When cubic perovskite cesium manganese fluoride is calculated with r2SCAN+U, the density is 5.00 g/cm^3 and the energy above the convex hull of competing phases is -15 meV atom⁻¹.